Task: estimate the DFT-r2SCAN result for CaCu4Mg8 (I4/mmm, #139).
Answer: B0 55 GPa

Q: What does DFT-r2SCAN give for the α-AsMn (10-12) surface?
A: The work function is 4.5 eV.

Task: estimate the the study of doping limits (r2SCAN+rVV10, against HSE06's band edges) result for 1T-CCl2Sc2.
Answer: depth of the n-type pinning level below the bottom of the conduction band -1.78 eV and lowest Fermi level attainable by p-type doping, referenced to the VBM 0.75 eV

Task: estimate the DFT-r2SCAN result for IrLa (P63/mmc, #194).
Answer: average volume per atom 25 Å³ per atom

Task: estimate the r2SCAN+rVV10 result for AlCdSbTe (Pmm2, #25).
Answer: magnetic moment 0.0 μB per atom

Task: estimate the r2SCAN+rVV10 result for the (01-12) surface of ScSbO3 (R3m).
Answer: γ_surf 1.2 J/m2

Task: estimate the DFT-r2SCAN result for SmCuPb (P63mc).
Answer: elongation of the Wulff polyhedron 1, flatness of the equilibrium crystal shape 1.177, weighted surface energy of the Wulff shape 1.12 J/m2, nanoparticle formation energy (size 5 nm) -0.324 eV atom⁻¹ and sphericity Ψ of the equilibrium particle shape 0.95

Q: What does DFT-r2SCAN give for Ga7Sn8OsF40 (P-1)?
A: The average volume per atom is 14 Å³ per atom.

Q: What does DFT-r2SCAN give for the (310) surface of Zr2ZnGa2 (P4/mbm)?
A: The work function is 4.2 eV.

Task: estimate the DFT-r2SCAN result for Y4BeBr5 (C2/m).
Answer: weighted surface energy of the Wulff shape 0.23 J/m2, area fraction of the dominant facet family in the Wulff shape 52 %, flatness of the equilibrium crystal shape 1.425, elongation of the Wulff polyhedron 3.04, sphericity Ψ of the equilibrium particle shape 0.69 and nanoparticle formation energy (size 5 nm) -1.417 eV atom⁻¹

Task: estimate the r2SCAN+rVV10 result for BF8Sb (Cmcm, #63).
Answer: magnetic moment 0.0 μB per atom

Task: estimate the DFT-r2SCAN result for a neutral N vacancy in CaTaO2N (Pmc21) (N-rich).
Answer: E_f 4.2 eV